Simulation summary

Compound  Symmetry  System  Method  Remark  Result
Ga7As4Sb3  R3m  at 4 GPa  r2SCAN meta-GGA  -  lattice parameter along the a axis 4.075 Å; lattice constant c 69.95 Å; crystallographic density Dx 5.711 g/cm³; mean nearest-neighbour (NN) spacing 2.452 Å; shortest As nearest-neighbour distance 2.409 Å; longest center-to-vertex distance in the As coordination polyhedron 2.468 Å
Au7Ga  Fm-3m  -  PET-OMat-S (machine-learned potential)  -  bulk modulus K 123 GPa
BeHgZn2S4  #160  +0.75% uniaxial strain along [1-100]  r2SCAN meta-GGA  -  average strain perpendicular to the loading direction -0.220 %
LaPdZnSi2  #119  -  DFT (PBEsol)  -  density of electronic states g(E) within roughly 0.2 eV on either side of the Fermi level 0.248 states/eV per atom; GH 69.65 GPa; E_Hill 174.8 GPa; c11 197.9 GPa; c12 63.53 GPa; c13 87.15 GPa
Au6Pd  #123  -  SevenNet-l3i5 (machine-learned potential)  without LO-TO splitting  highest phonon wavenumber at q = 0 (without LO–TO splitting) 143 cm⁻¹
Mg3AlGaS6  #160  -  r2SCAN meta-GGA  -  softest optical mode frequency at q = 0 (negative if unstable) 39.60 cm⁻¹
BaPtTe  #194  -  DFT (PBEsol)  -  softest optical mode frequency at q = 0 (negative if unstable) 45.35 cm⁻¹
CsKTe  F-43m  -  r2SCAN meta-GGA  doubtful  hole effective mass (harmonic mean over directions) 2.275 m₀
LaRuRhAs2  I-4m2  on the lattice of CaRuRhAs2  r2SCAN meta-GGA  -  density of electronic states g(E) within roughly 0.2 eV on either side of the Fermi level 0.492 states/eV per atom; polarization-averaged intraband plasma energy 3.659 eV; ab-plane unscreened plasma frequency 3.507 eV; ωp ∥ c 3.946 eV; (ρλ)_avg over directions 18.85 10⁻¹⁶ Ω m²; bulk resistivity × MFP, basal plane 19.62 10⁻¹⁶ Ω m²
SrCa2Ga  P4/mmm  -  OFR2  -  density of electronic states g(E) within roughly 0.2 eV on either side of the Fermi level 0.878 states/eV per atom
NiAg3  #123  -  DFT (PBEsol)  -  c13 128.4 GPa; c33 154.5 GPa; c44 67.33 GPa; polarization-averaged intraband plasma energy 5.834 eV; ab-plane unscreened plasma frequency 5.836 eV; ωp ∥ c 5.830 eV
TiTeSe4  C2/m  on the lattice of ZrTeSe4  r²SCAN+D3(BJ)  -  mean nearest-neighbour (NN) spacing 2.634 Å; ⟨d⟩ from the Ti site to its 6 NNs 2.613 Å